compound; system; method; remark; d(N_ads–Ir_surf), shortest [Å]; d_max(N-H) within the adsorbate [Å]
NH3 on F-precovered Ir(211) (12.8 F/nm²); 1.09 nm² cell; rev-vdW-DF2; the layer rearranges into a higher form than its reference, and a lower one may exist; 2.12; 1.04